First-principles data

Crystal	Space group	Functional	E_form [eV/atom]
BiSbSTe2	R3m	DFT-LDA	-0.3